Calculated properties

Compound, Symmetry, Case, Method, Remark, Result
CoMoAs2, "P63/mmc, hexagonal", "(10-10) facet, 5.9 Å thick", r²SCAN, -, density of states within about 0.2 eV of the Fermi level 0.737 states/eV per atom
FrYO2, "P63/mmc, hexagonal", "neutral oxygen interstitial (O_i), 32-atom supercell", GGA-PBEsol, -, computed widest gap near the Fermi level 2.044 eV; computed gap between filled and empty levels 0.526 eV
Ba5Al5P, "P-6m2, hexagonal", "neutral missing phosphorus atom (v_P), 44-atom supercell", GGA-PBEsol, -, density of states within about 0.4 eV of the Fermi level 0.489 states/eV per atom
La8As3Se5, "R-3m, rhombohedral", "neutral missing selenium atom (v_Se) (site 1 of 3), 32-atom supercell", HSE, -, density of states within about 0.4 eV of the Fermi level 0.397 states/eV per atom
Mg2Sc2Au3Zn, "P-4m2, tetragonal", "indium atom occupying a magnesium lattice site (In_Mg), 1 of 8 replaced", GGA-PBEsol, -, density of states within about 0.4 eV of the Fermi level 0.472 states/eV per atom
RaCoO6At, P312, "(11-20) surface, 5.2 Å film", LDA, -, ionization energy 5.4 eV
SrRuRhP2, "I-4m2, tetragonal", "hafnium atom occupying a strontium lattice site (Hf_Sr), 1 of 5 replaced", LDA, -, density of states within about 0.4 eV of the Fermi level 0.498 states/eV per atom
Nb2PdPtGe2, "Pmc21, orthorhombic", -, GGA-PBEsol, -, bulk modulus 207 GPa
AcBr2I, "Cmcm, orthorhombic", "(010) facet, 12.2 Å thick", r²SCAN, -, ionization energy 6.8 eV
anti-NiAs-type rhodium monoboride, -, "(10-10) facet, 11.6 Å thick", LDA, -, work function 4.7 eV
InGa3Al4As8, C2, "neutral Al-on-Ga antisite (site 1 of 2), 32-atom cell", HSE, -, computed widest gap near the Fermi level 1.686 eV; computed gap between filled and empty levels 1.686 eV
Ba6PtAs2, P-1, "Pd substituting for Pt, 1 in 4", r2SCAN+rVV10, doubtful: it includes the strain energy of another functional's geometry, substitution energy 0.8 eV